Simulation summary

Li6MgTe4 (space group P42/nmc) by r²SCAN+rVV10 → enthalpy of formation -1.13 eV per atom